DFT results

When Li7Sn2 in Cmmm is calculated with r2SCAN meta-GGA, the density of states N(E) averaged over approximately E_F ± 0.4 eV is 0.145 states/eV per atom.
We ran r2SCAN meta-GGA on TaMoCo6 in P-6m2, hexagonal and found that its density of states N(E) averaged over approximately E_F ± 0.2 eV is 0.894 states/eV per atom.
When YLuAl2O6 in P-3m1, trigonal (uniaxial [0001] strain of +3.6%) is calculated with r2SCAN meta-GGA, the lattice parameter a is 3.369 Å, the length of lattice vector c is 11.85 Å, the density ρ is 5.899 g/cc, the average nearest-neighbor distance is 1.950 Å, the minimum first-shell distance around Al is 1.854 Å and the largest Al–ligand distance in the first coordination shell is 1.945 Å.
We ran PET-OMAD-S (machine-learned potential) on Ge3C in P2_1/m, monoclinic and found that its lowest optical phonon frequency at Γ (imaginary shown as negative) is -582.1 cm^-1.
When ordered Ge0.25Si0.75O2 in Pmmm, orthorhombic (+1.6% biaxial strain parallel to (001)) is calculated with GGA-PBEsol, the orientationally averaged effective hole mass (harmonic average) is 1.253 m0, the strain energy E_s is 9.573 meV atom⁻¹ and the mean in-plane stress σ_∥ (positive = tensile) is 11.81 GPa.
We ran GGA-PBEsol on ThRu2Si2 in I4/mmm, tetragonal and found that its E_form is -0.96 eV/atom.
We ran PBEsol+D3(BJ) on ordered AlSb0.25As0.75 in P-43m, cubic (uniaxial [001] strain of -1.5%) and found that its orientationally averaged effective hole mass (harmonic average) is 0.206 m0, its strain energy E_s is 1.079 meV atom⁻¹ and its σ (uniaxial, tension positive) is -0.937 GPa.
We ran GGA-PBEsol on ordered Mg0.5Cd0.5Te in R3m, rhombohedral (-1% biaxial strain parallel to (0001)) (remark: without LO-TO splitting) and found that its highest Γ-point phonon frequency is 253 cm^-1.
We ran GGA-PBEsol on Pb2HgGa2O6 in R-3m, rhombohedral and found that its cell volume per atom is 16.8 Å3/atom.
We ran TPSS on HfTiGe2 in Pmma (-3.6% uniaxial strain along [001], other dimensions held) and found that its density of states N(E) averaged over approximately E_F ± 0.2 eV is 0.469 states/eV per atom.
We ran GGA-PBEsol on CsCl-type rhodium aluminide and found that its c44 is 119.2 GPa, its Hill-averaged Poisson ratio is 0.297, its longitudinal sound velocity v_l (polycrystalline) is 6.483 km/s, its polycrystalline transverse sound velocity is 3.481 km/s and its Debye temperature (elastic) is 490.1 K.
We ran GGA-PBE on AuNiPdSn in P3m1 and found that its cell volume per atom is 18.9 Å3/atom.
We ran PBE+U on Mn2Bi3Sb3O14 in R-3m, rhombohedral and found that its highest spin moment of any atom is 4.630 μB.
We ran revPBE on HT-lithium cobalt oxide and found that its theoretical E_gap is 0.89 eV.
When Ge2Sc2Te5 in P-3m1, trigonal (P-3m1 ordering, 0% unlike pairs) is calculated with DFT-LDA (remark: doubtful: it includes the strain energy of another functional's geometry), the E_form is -0.62 eV/atom.
We ran RPBE on Au4Cd in R-3m, rhombohedral and found that its E_form is -0.03 eV/atom.